Calculated properties

hexagonal Sc6RuGe2 in #189, (10-10)-oriented surface, 6.2 Å thin film by r2SCAN => work function φ 3.1 eV